First-principles data

AlHo2Si2 (011) [Immm, no. 71], terminated by a half-occupied layer of Al over HoSi | DFT (r2SCAN) | directionally averaged tensile surface stress 0.8 N/m